Simulation summary

DFT-PBEsol predicts that monoclinic TaNbO5 [Pm, No. 6] ([100] axis strained uniaxially by +1%) has an electron effective mass of 0.61 m_e.

AM05 gives tetragonal Ga2AlSb3 [I-4m2, No. 119] an electron effective mass of 0.03 m_e.

vdW-DF2 predicts that orthorhombic silicon dioxide (SiO2) [Pna21, No. 33] (ε_biax = +1.5% in the (001) plane) has an electron effective mass of 0.56 m_e. In experiments on SiO2 (amorphous), the electron mass is 0.5 m_e (film, tunnelling effective mass, thermally grown thin oxide, Fowler-Nordheim tunnelling).

DFT (r2SCAN) predicts that cubic lead metastannate (PbSnO3) [Pm-3m, No. 221] (under 5 GPa) has an electron effective mass of 0.28 m_e.

RPBE gives monoclinic ordered Ge0.3Si0.7 [Cm, No. 8] (under uniaxial strain of -2.4% in the [010] direction, other dimensions fixed) an electron effective mass of 0.26 m_e.

DFT-PBE predicts that rhombohedral ordered AlAs0.25Sb0.75 [R3m, No. 160] has an electron effective mass of 0.09 m_e.

MS2 predicts that trigonal K3NaW2O6 [P-3, No. 147] (remark: doubtful) has an electron effective mass of 4.41 m_e.

vdW-DF-cx gives PbZnSSe [R3m] an electron effective mass of 0.49 m_e.

DFT (r2SCAN) gives trigonal ordered Hg0.5Zn0.5S [P3m1, No. 156] (under 1 GPa) an electron effective mass of 0.12 m_e.

RPBE gives a nanosheet of ordered Cd0.25Zn0.75O an electron effective mass of 0.40 m_e.

GFN1-xTB (tight binding) gives orthorhombic GeTi3O8 [Pmmm, No. 47] (fixed HfTi3O8 cell) an electron effective mass of 1.55 m_e.

AM05 predicts that Ruddlesden–Popper Sr3Ti2O7 [I4/mmm, No. 139] (+2% biaxial strain parallel to (001), zero out-of-plane strain) has an electron effective mass of 0.62 m_e.